Calculated properties

| formula | symmetry | system | method | effective mass of electrons [m0] |
|---|---|---|---|---|
| CaOF | #12 | +2.4% biaxial strain parallel to (001) | GGA-PBEsol | 1.26 |
| K2InYI6 | #146 | - | r²SCAN | 0.79 |
| KLi2AcBi2 | #164 | - | GGA-PBEsol | 0.60 |
| SrZrSeO6 | #149 | - | GGA-PBEsol | 0.57 |